First-principles data

DFT (r2SCAN) predicts that In4TlI5 (Immm) (remark: doubtful) has a hole mass (harmonic mean over directions) of 0.305 m_e.